Relaxed structures from a DFT study of these cases:
- C on O's site with added H near the interface of amorphous Al2O3 on amorphous InGaZnO4
- C on O's site near the interface of amorphous Al2O3 on amorphous InGaZnO4

They can include metastable forms and reference structures, such as a clean host or a free molecule. Learned potentials proposed many of the starting structures, and made any amorphous part.

A periodic cell (Al52CGa20In20O157Zn20, charge +3, net moment 1 μB), relaxed in r2SCAN:
270
Lattice="11 0 0 0 11 0 0 0 25.6374" pbc="T T T"
O 7.561 9.505 0.244
Ga 8.299 3.742 0.294
O 0.286 9.934 0.275
In 2.596 3.917 0.519
Zn 3.581 0.474 0.623
Zn 6.942 0.289 0.653
O 5.699 7.213 0.679
In 9.405 9.099 1.04
Ga 5.709 5.32 1.059
In 3.574 7.486 1.055
O 5.876 3.228 1.21
O 9.03 5.261 1.167
In 10.972 6.138 1.156
O 1.395 7.714 1.151
O 3.856 5.361 1.369
O 3.353 9.755 1.529
O 9.061 2.59 1.567
Zn 10.934 2.886 1.626
O 3.312 2.151 1.726
O 0.49 0.988 1.8
Zn 1.482 9.633 1.858
O 0.991 4.377 2.189
O 5.778 0.267 2.317
O 9.663 7.543 2.526
O 8.82 10.58 2.5
Ga 5.547 2.082 2.556
O 6.419 5.592 2.84
Zn 8.444 5.886 2.939
Ga 10.396 0.293 3.094
O 4.309 7.69 3.11
In 4.386 9.847 3.348
Ga 2.802 1.879 3.449
Zn 8.653 2.872 3.384
O 0.429 9.718 3.533
O 1.045 6.663 3.692
O 7.017 2.037 3.798
Zn 4.999 4.692 3.878
Ga 1.373 4.84 3.929
Ga 10.76 7.97 3.952
O 2.951 0.201 4.094
O 4.528 2.636 4.105
Zn 2.864 7.098 4.218
In 7.428 10.923 4.157
O 9.446 4.381 4.284
In 6.06 7.312 4.318
O 6.08 9.385 4.435
O 9.978 1.434 4.481
O 1.637 2.844 4.473
O 3.204 5.123 4.497
O 8.014 6.879 4.918
Zn 1.67 10.112 5.069
Zn 10.739 3.138 5.318
O 6.403 4.306 5.314
O 2.929 8.695 5.274
Ga 5.955 2.515 5.48
O 8.741 10.05 5.57
O 10.721 8.035 5.766
O 0.886 4.775 5.872
In 8.336 5.014 5.926
O 6.815 1.044 6.124
In 2.773 3.743 6.109
O 5.05 6.638 6.093
In 9.772 0.546 6.519
In 8.763 8.188 6.586
C 3.839 0.259 6.727
Zn 0.32 6.405 6.694
O 0.711 10.575 6.731
O 4.574 10.3 6.815
O 4.647 3.316 6.968
In 3.778 7.97 6.983
O 10.005 2.604 7.07
Zn 5.689 5.1 7.198
O 9.445 6.182 7.351
Zn 2.018 0.738 7.589
O 7.036 8.684 7.649
O 1.713 7.47 7.68
O 2.17 2.641 7.765
O 7.487 4.31 7.757
In 6.646 10.737 7.766
Ga 0.717 9.079 7.888
O 8.611 0.409 8.3
Ga 4.287 2.307 8.543
O 10.006 8.807 8.488
In 8.052 2.487 8.566
O 6.034 1.655 8.753
In 0.284 3.085 8.781
O 4.213 8.357 8.941
Zn 8.634 5.406 8.993
O 5.638 5.965 8.989
O 3.427 0.674 9.183
O 0.232 1.009 9.225
In 6.317 7.949 9.444
O 1.772 9.53 9.422
O 9.46 3.747 9.679
Zn 2.043 7.5 9.684
Ga 3.932 9.951 9.832
O 5.874 10.135 9.838
O 4.239 3.447 10.056
O 1.511 4.123 10.06
Ga 9.83 7.883 10.103
O 8.173 6.958 10.155
In 9.593 0.142 10.257
Zn 1.674 0.283 10.28
Ga 4.641 5.245 10.321
O 0.298 6.866 10.438
Zn 6.212 0.999 10.618
O 8.052 1.589 10.596
O 3.251 6.48 10.738
Ga 2.708 3.152 11.12
O 9.643 9.318 11.259
O 2.193 1.495 11.626
In 1 5.358 11.724
O 3.468 9.552 11.664
In 9.178 2.897 11.771
O 5.476 5.771 11.932
Zn 7.571 6.332 12.035
Ga 4.346 7.343 12.031
O 10.242 0.917 12.16
O 5.881 8.386 12.184
O 5.317 1.128 12.271
O 0.015 3.547 12.41
O 2.806 4.318 12.513
O 8.23 4.616 12.469
Zn 5.106 10.247 12.616
Ga 0.886 1.318 12.909
Ga 9.813 9.004 13.094
Ga 2.305 9.162 13.231
O 8.364 7.773 13.255
O 3.233 7.474 13.424
O 0.558 8.321 13.378
Zn 4.375 4.7 13.478
Ga 6.099 1.932 13.693
O 7.974 2.143 13.71
O 0.311 5.662 13.663
O 1.584 10.81 13.765
O 5.965 3.744 13.949
Ga 6.78 8.427 13.924
Al 7.77 4.111 14.096
Al 10.983 3.991 14.198
O 6.372 10.208 14.172
O 0.519 2.217 14.45
Al 0.591 7.044 14.646
O 9.54 10.034 14.594
In 9.415 1.125 14.947
O 9.36 3.824 14.983
O 7.434 5.656 15.026
O 3.143 9.308 15.024
O 4.137 5.725 15.236
Al 3.637 7.569 15.292
O 5.699 7.644 15.278
O 5.418 1.47 15.391
Al 1.958 10.508 15.543
O 1.987 6.792 15.635
O 3.088 3.396 15.708
O 10.211 7.327 15.685
Al 6.257 10.957 15.776
O 0.748 4.27 15.9
Al 5.805 5.78 15.853
Al 2.476 5.065 16.011
Al 1.367 2.531 16.107
Al 8.642 6.544 16.051
Al 9.822 9.065 16.149
O 7.902 0.35 16.317
O 2.243 1.037 16.275
O 8.131 8.306 16.288
O 0.504 9.752 16.307
Al 4.609 2.781 16.378
O 10.488 1.934 16.666
O 5.718 4.165 16.739
Al 9.667 3.578 16.797
O 5.533 9.776 16.835
Al 6.503 8.25 16.986
O 8.888 5.205 17.221
O 7.997 2.874 17.341
O 3.918 7.703 17.261
O 6.629 6.423 17.405
Al 7.208 4.422 17.674
O 2.752 10.231 17.694
O 2.498 5.248 17.786
Al 7.887 1.209 17.872
O 4.296 1.989 17.906
Al 4.178 9.339 17.867
O 1.55 2.647 18.037
Al 1.014 9.662 18.022
Al 2.643 1.1 18.135
Al 2.704 6.907 18.32
O 10.148 9.165 18.422
O 10.321 3.592 18.536
O 1.363 8.021 18.519
O 6.453 0.564 18.655
Al 10.877 1.841 18.657
Al 1.171 4.357 18.666
O 6.751 8.535 18.744
O 0.867 0.255 18.814
O 9.306 0.887 18.844
O 0.135 5.812 18.869
Al 9.466 5.127 19.235
Al 7.211 6.835 19.209
Al 10.708 7.504 19.244
O 8.956 6.91 19.334
O 7.46 4.828 19.375
Al 5.105 1.573 19.474
O 4.547 9.384 19.644
Al 9.477 10.326 19.64
Al 6.371 10.01 19.816
O 3.34 0.952 19.878
O 3.441 6.774 19.926
O 1.89 4.286 20.349
O 0.465 1.959 20.442
O 5.938 6.445 20.394
O 5.989 2.859 20.451
O 7.997 10.194 20.509
Al 0.975 0.235 20.709
Al 4.827 7.814 20.749
Al 6.147 4.676 20.825
O 5.564 0.41 20.89
O 2.087 9.809 20.857
Al 3.762 10.542 20.941
O 9.782 4.775 20.951
O 0.123 7.536 20.976
Al 2.95 5.526 21.073
O 10.463 10.366 21.058
Al 1.303 3.039 21.485
O 6.182 8.84 21.48
O 4.375 4.624 21.662
Al 6.602 1.715 21.819
Al 0.054 5.846 21.816
Al 1.67 8.218 21.774
O 3.602 8.236 22.021
Al 7.598 9.651 22.141
O 1.811 6.316 22.166
O 8.278 2.382 22.251
O 7.205 4.89 22.324
Al 8.897 4.229 22.399
O 0.987 0.508 22.531
O 2.692 2.494 22.516
O 0.422 3.995 22.647
O 3.866 10.962 22.758
Al 4.141 3.41 22.933
Al 10.612 10.265 22.86
O 7.006 0.145 23.013
O 9.063 9.11 22.999
O 5.617 2.451 23.133
O 9.795 5.978 23.105
Al 2.465 0.882 23.3
O 0.767 8.892 23.284
Al 4.143 7.917 23.644
Al 6.596 5.787 23.729
O 5.034 6.452 23.669
Al 5.359 10.844 23.719
Al 9.281 7.497 23.772
Al 8.704 1.728 23.86
O 10.009 0.552 24.208
O 9.332 3.557 24.232
O 7.59 7.192 24.227
Al 0.121 3.942 24.344
O 5.35 9.147 24.257
O 4.065 3.487 24.714
O 2.817 8.041 24.768
O 2.155 0.557 24.969
Al 5.719 2.658 25.024
Al 1.046 8.413 25.014
O 6.713 4.632 25.125
O 5.209 0.827 25.213
O 7.498 1.975 25.168
O 1.023 5.145 25.244
O 10.274 7.68 25.244
Al 6.546 8.248 25.21
O 0.62 2.59 25.382
Al 0.455 0.752 25.511

A periodic cell (Al52CGa20In20O157Zn20, charge +3, net moment 1 μB), relaxed in r2SCAN:
270
Lattice="11 0 0 0 11 0 0 0 25.6374" pbc="T T T"
O 0.271 10.086 0.139
Ga 8.339 3.686 0.196
O 7.525 9.536 0.275
In 2.598 3.988 0.528
Zn 3.599 0.431 0.659
O 5.706 7.196 0.725
Zn 6.872 0.306 0.81
In 9.4 9.163 1.024
O 9.008 5.222 1.111
Ga 5.675 5.294 1.114
In 10.941 6.133 1.1
In 3.566 7.569 1.089
O 1.331 7.779 1.098
O 5.733 3.221 1.263
O 3.816 5.439 1.331
O 9.086 2.534 1.495
Zn 10.965 2.71 1.461
O 3.277 9.794 1.659
O 3.319 2.113 1.84
Zn 1.379 9.757 1.772
O 0.935 4.32 2.064
O 0.668 1 2.236
O 5.642 0.292 2.414
O 9.587 7.529 2.473
O 8.796 10.628 2.498
Ga 5.207 2.1 2.608
O 6.418 5.56 2.903
Zn 8.439 5.823 2.892
O 4.349 7.713 3.111
Ga 2.181 1.56 3.182
Ga 10.329 0.254 3.278
Zn 8.674 2.868 3.289
O 1.034 6.65 3.549
O 0.352 9.651 3.485
In 4.266 9.869 3.543
O 7.002 2.075 3.684
Ga 1.304 4.826 3.816
Ga 10.703 7.894 3.896
Zn 5.044 4.737 4.033
Zn 2.867 7.06 4.187
In 7.414 10.93 4.19
O 2.837 0.276 4.29
O 1.452 2.857 4.256
O 9.36 4.388 4.25
In 6.117 7.371 4.291
O 4.534 2.712 4.353
O 3.177 5.122 4.358
O 6.046 9.427 4.544
O 9.861 1.441 4.585
O 8.041 6.916 4.967
Zn 1.553 9.944 5.049
O 2.991 8.7 5.165
Ga 6.175 2.513 5.301
Zn 10.708 3.149 5.349
O 6.322 4.312 5.585
O 8.824 10.066 5.574
In 2.813 3.49 5.71
O 10.779 8.031 5.698
O 0.881 4.771 5.75
O 6.701 0.965 6.032
In 8.407 5.069 5.961
O 5.143 6.747 6.103
In 9.89 0.497 6.644
Zn 0.464 6.427 6.645
In 8.844 8.226 6.646
O 0.907 10.616 6.76
In 3.936 8.196 6.953
O 9.985 2.594 7.106
Zn 2.685 0.563 7.265
O 2.03 2.357 7.274
Zn 5.95 5.519 7.363
O 9.571 6.228 7.356
O 4.218 10.32 7.358
O 1.828 7.572 7.611
C 3.85 3.97 7.685
O 7.095 8.686 7.748
In 6.503 10.73 7.687
O 7.59 4.418 7.817
Ga 0.87 9.162 7.939
O 3.496 5.035 8.074
O 8.538 0.398 8.282
In 8.165 2.53 8.545
O 10.149 8.871 8.497
O 6.115 1.79 8.663
In 0.433 2.958 8.717
Ga 4.452 2.44 8.937
Zn 8.811 5.442 9.039
O 4.295 8.197 9.058
O 3.443 0.934 9.277
O 0.165 0.959 9.295
O 5.895 5.984 9.251
Ga 3.986 10.04 9.325
O 2.015 9.629 9.371
Zn 2.276 7.463 9.577
In 6.42 8.047 9.649
O 9.615 3.747 9.653
O 5.852 10.251 9.775
O 1.706 3.899 10.04
Ga 9.997 7.888 10.092
Zn 1.733 0.369 10.223
O 8.347 6.989 10.196
In 9.549 0.143 10.29
O 0.478 6.865 10.359
O 4.476 3.46 10.49
Ga 4.764 5.299 10.501
Zn 6.286 1.008 10.605
O 8.078 1.651 10.577
O 3.245 6.391 10.83
O 9.746 9.319 11.249
Ga 2.801 3.064 11.321
O 2.228 1.4 11.733
In 9.242 2.945 11.728
In 1.142 5.34 11.663
O 3.433 9.407 11.78
Zn 7.623 6.339 12.038
Ga 4.271 7.541 11.993
O 5.938 8.479 11.995
O 5.503 5.937 12.097
O 10.175 0.936 12.248
O 5.306 1.176 12.213
O 0.076 3.565 12.356
O 8.227 4.606 12.446
Zn 5 10.315 12.52
O 2.785 4.28 12.66
Ga 0.864 1.245 12.941
Ga 9.824 8.992 13.075
O 8.343 7.802 13.24
Ga 2.291 9.128 13.281
O 0.549 8.292 13.384
Zn 4.391 4.864 13.481
O 3.261 7.407 13.484
O 0.371 5.644 13.619
Ga 6.048 1.988 13.652
O 7.921 2.166 13.697
Ga 6.723 8.453 13.812
O 1.512 10.756 13.832
O 5.94 3.791 13.957
Al 7.767 4.098 14.076
O 6.285 10.212 14.101
Al 0.013 3.99 14.151
O 0.548 2.241 14.433
O 9.524 10.047 14.549
Al 0.599 7.005 14.628
In 9.387 1.154 14.882
O 9.379 3.805 14.939
O 7.455 5.638 15.027
O 3.105 9.277 15.078
O 5.721 7.647 15.236
O 5.377 1.481 15.344
O 4.134 5.721 15.316
Al 3.628 7.546 15.308
O 10.196 7.308 15.632
Al 1.918 10.477 15.584
O 3.05 3.389 15.731
O 1.964 6.776 15.668
Al 6.219 10.965 15.704
Al 5.825 5.769 15.841
O 0.7 4.261 15.939
Al 2.459 5.056 16.026
Al 9.806 9.052 16.041
Al 1.352 2.519 16.099
Al 8.636 6.542 16.056
O 7.866 0.356 16.256
O 2.213 1.019 16.285
Al 4.6 2.794 16.345
O 8.156 8.315 16.313
O 0.446 9.739 16.345
O 10.487 1.915 16.651
O 5.73 4.154 16.744
Al 9.719 3.593 16.761
O 5.521 9.793 16.806
Al 6.504 8.269 16.946
O 8.905 5.199 17.219
O 8.028 2.867 17.314
O 3.927 7.7 17.266
O 6.647 6.439 17.381
Al 7.231 4.398 17.657
O 2.712 10.214 17.703
Al 7.897 1.198 17.816
O 2.483 5.241 17.799
Al 4.161 9.347 17.832
O 4.283 1.972 17.859
Al 2.631 1.09 18.119
O 1.535 2.624 18.058
Al 0.966 9.641 18.053
Al 2.7 6.904 18.305
O 10.321 3.575 18.547
O 1.362 8.008 18.544
O 10.167 9.145 18.532
O 6.463 0.576 18.636
Al 10.868 1.825 18.647
Al 1.157 4.349 18.66
O 6.742 8.55 18.72
O 9.294 0.872 18.832
O 0.853 0.242 18.857
O 0.122 5.795 18.922
Al 7.204 6.843 19.173
Al 9.45 5.105 19.261
Al 10.694 7.493 19.272
Al 5.093 1.584 19.408
O 7.443 4.822 19.362
O 8.942 6.891 19.356
O 4.533 9.403 19.624
Al 9.463 10.327 19.652
Al 6.372 10.026 19.774
O 3.362 0.95 19.851
O 3.435 6.779 19.914
O 1.915 4.277 20.323
O 5.905 2.91 20.392
O 5.93 6.47 20.369
O 0.469 1.93 20.515
O 7.983 10.175 20.517
Al 0.954 0.236 20.739
Al 4.797 7.82 20.724
Al 6.115 4.716 20.801
O 5.589 0.441 20.871
Al 3.793 10.559 20.919
O 9.738 4.73 20.985
O 0.116 7.54 20.996
O 2.09 9.88 20.969
Al 2.94 5.535 21.059
O 10.451 10.396 21.08
Al 1.335 3.063 21.464
O 6.117 8.86 21.475
Al 6.492 1.809 21.725
O 4.356 4.643 21.673
Al 0.037 5.824 21.831
Al 1.669 8.187 21.789
O 3.584 8.207 22.021
Al 7.548 9.598 22.119
O 8.159 2.34 22.214
O 1.804 6.308 22.157
O 7.146 4.882 22.326
O 2.718 2.436 22.445
Al 8.812 4.163 22.407
O 0.49 4.018 22.627
O 3.942 10.924 22.737
O 0.926 0.463 22.834
Al 10.481 10.095 22.808
Al 4.112 3.419 22.932
O 8.993 8.98 22.923
O 7.049 0.103 23.085
O 5.568 2.427 23.13
O 9.816 5.982 23.118
Al 2.575 0.858 23.272
O 0.721 8.834 23.269
Al 4.138 7.908 23.648
Al 8.349 1.377 23.721
O 4.995 6.427 23.703
Al 6.55 5.747 23.767
Al 9.236 7.438 23.797
Al 5.379 10.82 23.775
O 9.773 0.373 24.003
O 9.272 3.642 24.154
Al 0.049 3.905 24.285
O 7.56 7.14 24.28
O 5.365 9.118 24.271
O 4.005 3.462 24.709
Al 0.457 0.683 24.775
O 2.821 8.114 24.777
O 2.273 0.626 24.951
Al 1.031 8.442 25.003
Al 5.684 2.68 25.071
O 6.646 4.564 25.142
O 5.207 0.813 25.246
O 7.449 1.959 25.162
O 0.44 2.424 25.208
O 0.982 5.064 25.211
O 10.233 7.739 25.246
Al 6.547 8.231 25.261

A periodic cell (Al52CGa20In20O157Zn20, charge +3, net moment 1 μB), relaxed in r2SCAN:
270
Lattice="11 0 0 0 11 0 0 0 25.6374" pbc="T T T"
O 0.274 10.078 0.13
Ga 8.342 3.693 0.183
O 7.522 9.528 0.254
In 2.602 3.988 0.51
Zn 3.593 0.43 0.642
O 5.708 7.194 0.725
Zn 6.893 0.305 0.803
In 9.398 9.162 0.996
O 8.999 5.233 1.111
Ga 5.677 5.289 1.099
In 10.935 6.134 1.091
In 3.566 7.564 1.083
O 1.33 7.774 1.096
O 5.73 3.217 1.246
O 3.817 5.431 1.327
Zn 10.968 2.728 1.442
O 9.09 2.55 1.489
O 3.271 9.801 1.653
O 3.313 2.11 1.826
Zn 1.372 9.749 1.77
O 0.932 4.338 2.059
O 0.663 1.014 2.212
O 5.659 0.292 2.43
O 8.768 10.656 2.443
O 9.568 7.551 2.467
Ga 5.199 2.106 2.594
O 6.401 5.56 2.897
Zn 8.421 5.847 2.885
O 4.312 7.712 3.11
Ga 10.3 0.276 3.224
Ga 2.167 1.578 3.171
Zn 8.661 2.902 3.273
O 0.327 9.675 3.479
In 4.234 9.873 3.545
O 0.995 6.668 3.567
O 6.989 2.112 3.673
Ga 1.283 4.842 3.815
Ga 10.671 7.924 3.899
Zn 5.007 4.742 4.006
In 7.348 10.942 4.128
O 1.432 2.873 4.249
Zn 2.83 7.074 4.19
O 2.813 0.29 4.28
O 4.509 2.728 4.326
O 9.34 4.411 4.259
In 6.079 7.367 4.282
O 3.15 5.138 4.367
O 9.852 1.476 4.534
O 6.007 9.422 4.548
O 8.01 6.926 4.951
Zn 1.525 9.98 5.052
O 2.95 8.718 5.164
Ga 6.145 2.537 5.284
Zn 10.689 3.182 5.354
O 8.786 10.066 5.479
O 6.281 4.335 5.582
In 2.784 3.495 5.715
O 10.735 8.064 5.709
O 0.858 4.792 5.753
O 6.626 0.964 5.991
In 8.371 5.086 5.962
O 5.12 6.771 6.11
In 9.847 0.52 6.516
Zn 0.418 6.445 6.643
In 8.781 8.247 6.603
O 0.855 10.636 6.766
In 3.9 8.214 6.946
O 9.975 2.583 7.098
Zn 2.648 0.586 7.296
O 1.973 2.363 7.267
Zn 5.923 5.535 7.369
O 9.525 6.276 7.363
O 4.182 10.341 7.354
O 1.774 7.598 7.614
In 6.437 10.741 7.65
C 3.848 3.93 7.684
O 7.083 8.711 7.75
O 7.57 4.42 7.809
Ga 0.829 9.187 7.95
O 8.497 0.401 8.145
O 3.525 5.012 8.056
In 8.171 2.53 8.543
O 10.113 8.988 8.607
O 6.139 1.788 8.698
In 0.404 2.95 8.745
Ga 4.471 2.43 8.968
Zn 8.784 5.444 9.048
O 4.276 8.215 9.04
O 3.427 0.943 9.287
O 5.886 5.996 9.256
Ga 3.973 10.055 9.331
O 0.136 0.989 9.437
O 1.999 9.647 9.364
Zn 2.272 7.484 9.572
O 9.572 3.734 9.65
In 6.402 8.054 9.657
O 5.848 10.257 9.754
O 1.714 3.899 10.016
In 9.488 10.931 10.005
O 8.343 7.002 10.205
Ga 9.993 7.884 10.16
Zn 1.723 0.337 10.286
O 0.479 6.872 10.348
O 4.475 3.465 10.495
Ga 4.756 5.302 10.513
Zn 6.342 0.978 10.634
O 8.183 1.49 10.562
O 3.246 6.417 10.816
Ga 2.784 3.057 11.316
O 9.793 9.353 11.299
In 1.151 5.351 11.648
O 2.194 1.406 11.755
In 9.237 2.844 11.771
O 3.419 9.419 11.78
Zn 7.623 6.3 12.044
Ga 4.272 7.553 11.99
O 5.934 8.498 11.963
O 5.501 5.958 12.095
O 5.285 1.19 12.185
O 0.021 3.644 12.298
O 8.171 4.539 12.392
Zn 4.986 10.328 12.526
O 2.808 4.315 12.607
O 10.126 1.017 12.714
Ga 0.922 1.261 13.068
Ga 9.835 8.993 13.132
O 8.348 7.788 13.21
Ga 2.308 9.129 13.31
O 0.57 8.294 13.399
Zn 4.361 4.908 13.495
O 3.281 7.407 13.493
Ga 5.966 2.034 13.643
O 0.49 5.653 13.649
O 7.821 2.183 13.701
Ga 6.735 8.45 13.787
O 1.557 10.753 13.892
O 5.896 3.833 13.98
Al 0.07 4.011 14.11
Al 7.765 4.071 14.054
O 6.278 10.206 14.072
O 0.955 2.494 14.368
O 9.512 9.966 14.631
Al 0.638 7.021 14.661
In 9.329 1.093 14.792
O 9.431 3.774 14.858
O 7.49 5.614 15.013
O 3.174 9.282 15.082
O 5.755 7.639 15.219
O 5.332 1.473 15.327
O 4.154 5.737 15.338
Al 3.673 7.551 15.32
Al 1.989 10.469 15.633
O 1.999 6.81 15.711
O 10.227 7.28 15.657
Al 6.199 10.964 15.672
O 3.085 3.439 15.796
Al 5.857 5.739 15.826
Al 1.424 2.547 16.094
O 0.677 4.293 16.061
Al 2.469 5.085 16.068
Al 8.657 6.524 16.056
Al 9.848 9.015 16.131
O 7.839 0.354 16.216
O 2.273 1.031 16.294
O 8.185 8.281 16.342
O 0.515 9.696 16.345
Al 4.62 2.8 16.358
O 10.544 1.889 16.516
Al 9.81 3.587 16.689
O 5.771 4.135 16.741
O 5.547 9.787 16.795
Al 6.526 8.255 16.932
O 8.936 5.168 17.196
O 8.083 2.841 17.263
O 3.969 7.7 17.281
O 6.666 6.425 17.364
Al 7.283 4.357 17.63
O 2.748 10.204 17.692
Al 7.916 1.183 17.773
O 2.522 5.248 17.835
Al 4.203 9.345 17.836
O 4.319 1.971 17.87
Al 1.009 9.621 18.049
Al 2.669 1.091 18.117
O 1.556 2.602 18.064
Al 2.736 6.911 18.317
O 10.338 3.536 18.518
O 10.17 9.118 18.465
O 6.496 0.569 18.634
Al 10.897 1.803 18.622
Al 1.165 4.338 18.625
O 1.386 7.998 18.57
O 6.751 8.537 18.713
O 0.874 0.216 18.848
O 9.328 0.837 18.768
O 0.127 5.774 18.9
Al 7.217 6.822 19.146
Al 9.463 5.073 19.23
O 7.463 4.793 19.339
O 8.955 6.87 19.335
Al 10.704 7.467 19.252
Al 5.124 1.571 19.409
O 4.556 9.397 19.627
Al 9.482 10.303 19.613
O 3.387 0.936 19.848
Al 6.397 10.017 19.761
O 3.461 6.777 19.926
O 1.912 4.27 20.31
O 5.925 2.897 20.395
O 5.955 6.454 20.357
O 0.476 1.908 20.502
O 8.009 10.163 20.501
Al 0.969 0.218 20.722
Al 4.824 7.806 20.725
Al 6.136 4.702 20.782
O 5.615 0.428 20.87
Al 3.813 10.545 20.916
O 9.75 4.712 20.962
Al 2.949 5.517 21.044
O 0.124 7.527 20.978
O 2.108 9.868 20.963
O 10.47 10.362 21.047
Al 1.336 3.052 21.444
O 6.141 8.845 21.474
Al 6.509 1.798 21.724
O 4.368 4.63 21.662
Al 0.047 5.81 21.805
Al 1.683 8.172 21.772
O 3.601 8.204 22.018
O 1.815 6.296 22.143
Al 7.568 9.593 22.105
O 8.175 2.331 22.214
O 7.159 4.87 22.314
O 2.721 2.425 22.43
Al 8.829 4.159 22.393
O 0.493 4.003 22.614
O 3.955 10.919 22.731
O 0.928 0.447 22.817
Al 10.497 10.083 22.784
Al 4.119 3.404 22.915
O 9.009 8.972 22.911
O 7.062 0.091 23.082
O 5.576 2.412 23.127
O 9.823 5.972 23.093
Al 2.578 0.845 23.252
O 0.733 8.82 23.256
Al 4.142 7.899 23.643
Al 8.357 1.363 23.716
Al 6.56 5.738 23.75
O 5.005 6.422 23.704
Al 9.245 7.427 23.778
Al 5.39 10.811 23.771
O 9.781 0.36 23.991
O 9.278 3.649 24.15
Al 0.055 3.898 24.271
O 7.57 7.13 24.269
O 5.364 9.11 24.268
O 4.009 3.454 24.695
Al 0.461 0.675 24.761
O 2.824 8.1 24.774
O 2.274 0.616 24.932
Al 1.035 8.433 24.991
Al 5.689 2.67 25.059
O 6.652 4.56 25.132
O 5.216 0.802 25.248
O 7.458 1.952 25.156
O 0.445 2.417 25.195
O 0.981 5.059 25.203
O 10.239 7.727 25.231
Al 6.548 8.218 25.247
